First-principles data

At the DD-r2SCAN level, a Sn substitutional on Al (Sn_Al) in sapphire (alumina) (μ_tot(q = 0) = 1 μB, μ_tot(q = -1) = 0 μB) (remark: one charge is never the lowest (negative U); such values missed their lab check) shows a Franck–Condon relaxation energy in charge state 0 after a vertical transition from charge state -1 of 1.62 eV, a Huang–Rhys factor on the q = 0 potential energy surface, starting from the q = -1 structure of 31, a 1D effective phonon energy ħΩ, charge 0, 0/-1 CCD of 45 meV, a Franck–Condon relaxation energy in charge state -1 after a vertical transition from charge state 0 of 1.68 eV, a Huang–Rhys factor on the q = -1 potential energy surface, starting from the q = 0 structure of 34 and a 1D effective phonon energy ħΩ, charge -1, 0/-1 CCD of 43 meV. At the HSE06 level, the complex formed by a H interstitial and a Hf vacancy (Hᵢ–V_Hf) in monoclinic hafnium oxide (M_tot = 0 μ_B at q = +1, M_tot = 1 μ_B at q = 0, metastable state at q = +1) (remark: may be a broken-symmetry spin state; from an extrapolated curve; such values missed their lab check) shows a Franck–Condon relaxation energy in charge state +1 after a vertical transition from charge state 0 of 0.90 eV and a Huang–Rhys factor on the q = +1 potential energy surface, starting from the q = 0 structure of 29. According to HSE06, the complex formed by an In vacancy and a N substitutional on O (V_In–N_O) in bixbyite indium oxide (6-coordinate In site, mean In–O bond length 2.19 Å, spin-only moments 1 μB (charge +3) and 0 μB (charge +2)) (remark: it has rearranged away from the named sites; one charge is never the lowest (negative U); the same atoms are lower as another defect; from an extrapolated curve; such values missed their lab check) has a Franck–Condon relaxation energy in charge state +3 after a vertical transition from charge state +2 of 0.91 eV and a Huang–Rhys factor on the q = +3 potential energy surface, starting from the q = +2 structure of 29. At the DD-r2SCAN level, the complex formed by a Zr vacancy and an O vacancy (V_Zr–V_O) in ordered Hf₀.₅Zr₀.₅O₂ in Pc (O site, 1 Hf + 2 Zr neighbours at a mean 2.11 Å, net moment 0 μB at charge 0 and 1 μB at charge -1) (remark: one charge is never the lowest (negative U); from an extrapolated curve; such values missed their lab check) shows a Franck–Condon relaxation energy in charge state 0 after a vertical transition from charge state -1 of 3.39 eV and a Huang–Rhys factor on the q = 0 potential energy surface, starting from the q = -1 structure of 44. According to r²SCAN, Zr on Si's site next to interstitial H in α-quartz SiO2 in P3221 (net spin 1 μB at charge 0 and 0 μB at charge -1, in a metastable form at charge -1) (remark: one charge is never the lowest (negative U); such values missed their lab check) has a Franck–Condon relaxation energy in charge state 0 after a vertical transition from charge state -1 of 2.85 eV and a Franck–Condon relaxation energy in charge state -1 after a vertical transition from charge state 0 of 2.49 eV. According to DD-r2SCAN, Ca on Ga's site next to a vacancy of Ga in β-Ga2O3 in C2/m (on the Ga site with 4 O neighbours at a mean 1.84 Å and the Ga site with 6 O neighbours at a mean 2.00 Å, net spin 1 μB at charge -1 and 0 μB at charge -2) (remark: one charge is never the lowest (negative U); such values missed their lab check) has a Franck–Condon relaxation energy in charge state -1 after a vertical transition from charge state -2 of 1.80 eV, a Huang–Rhys factor on the q = -1 potential energy surface, starting from the q = -2 structure of 51, a 1D effective phonon energy ħΩ, charge -1, -1/-2 CCD of 32 meV, a Franck–Condon relaxation energy in charge state -2 after a vertical transition from charge state -1 of 1.77 eV, a Huang–Rhys factor on the q = -2 potential energy surface, starting from the q = -1 structure of 52 and a 1D effective phonon energy ħΩ, charge -2, -1/-2 CCD of 30 meV. According to r²SCAN, B on Ge's site next to N on Ge's site in diamond-cubic Ge in Fd-3m (net spin 2 μB at charge -2 and 1 μB at charge -3) (remark: one charge is never the lowest (negative U); the spin is unsure; a lower electronic state was found; it has rearranged away from the named sites; the pair isn't bound at some charges; one charge would lose its carrier to a band; from an extrapolated curve; such values missed their lab check) has a Franck–Condon relaxation energy in charge state -3 after a vertical transition from charge state -2 of 0.07 eV and a Huang–Rhys factor on the q = -3 potential energy surface, starting from the q = -2 structure of 5.5. According to HISS, the complex formed by antisite Si on the N sublattice and a Mg substitutional on Si (Si_N–Mg_Si) in β-silicon nitride in P6₃/m (N site in a shell of 3 Si, mean radius 1.73 Å, charge states 0 and -1 with net moments of 1 μB and 0 μB respectively, the 0 state being metastable) (remark: it has rearranged away from the named sites; such values missed their lab check) has a Franck–Condon relaxation energy in charge state 0 after a vertical transition from charge state -1 of 1.10 eV, a Huang–Rhys factor on the q = 0 potential energy surface, starting from the q = -1 structure of 29, a 1D effective phonon energy ħΩ, charge 0, 0/-1 CCD of 32 meV, a Franck–Condon relaxation energy in charge state -1 after a vertical transition from charge state 0 of 1.10 eV, a Huang–Rhys factor on the q = -1 potential energy surface, starting from the q = 0 structure of 27 and a 1D effective phonon energy ħΩ, charge -1, 0/-1 CCD of 36 meV. At the HISS level, an Y substitutional on Ca (Y_Ca) in fluorite calcium fluoride (M_tot = 1 μ_B at q = 0, M_tot = 0 μ_B at q = -1, metastable state at q = -1) (remark: one charge is never the lowest (negative U); one charge would lose its carrier to a band; from an extrapolated curve; such values missed their lab check) shows a Franck–Condon relaxation energy in charge state -1 after a vertical transition from charge state 0 of 1.27 eV and a Huang–Rhys factor on the q = -1 potential energy surface, starting from the q = 0 structure of 29. At the r²SCAN level, the complex formed by an O interstitial and substitutional N (Oᵢ–N_Si) in silicon-I (μ_tot(q = +1) = 0 μB, μ_tot(q = 0) = 1 μB) (remark: such values missed their lab check) shows a Franck–Condon relaxation energy in charge state +1 after a vertical transition from charge state 0 of 0.17 eV, a Huang–Rhys factor on the q = +1 potential energy surface, starting from the q = 0 structure of 6.4, a 1D effective phonon energy ħΩ, charge +1, +1/0 CCD of 26 meV, a Franck–Condon relaxation energy in charge state 0 after a vertical transition from charge state +1 of 0.52 eV, a Huang–Rhys factor on the q = 0 potential energy surface, starting from the q = +1 structure of 25 and a 1D effective phonon energy ħΩ, charge 0, +1/0 CCD of 21 meV. According to HSE06, a Ge substitutional on La (Ge_La) in hexagonal lanthanum oxide (M_tot = 1 μ_B at q = 0, M_tot = 0 μ_B at q = -1, metastable state at q = -1) (remark: one charge is never the lowest (negative U); such values missed their lab check) has a Franck–Condon relaxation energy in charge state 0 after a vertical transition from charge state -1 of 1.71 eV and a Franck–Condon relaxation energy in charge state -1 after a vertical transition from charge state 0 of 1.77 eV. According to DD-r2SCAN, a Ni substitutional on Y (Ni_Y) in cubic yttrium oxide in Ia-3 (Y site in a shell of 6 O, mean radius 2.28 Å, charge states -2 and -3 with net moments of 1 μB and 0 μB respectively, the -3 state being metastable) (remark: it has rearranged away from the named sites; from an extrapolated curve; such values missed their lab check) has a Franck–Condon relaxation energy in charge state -3 after a vertical transition from charge state -2 of 1.30 eV and a Huang–Rhys factor on the q = -3 potential energy surface, starting from the q = -2 structure of 49.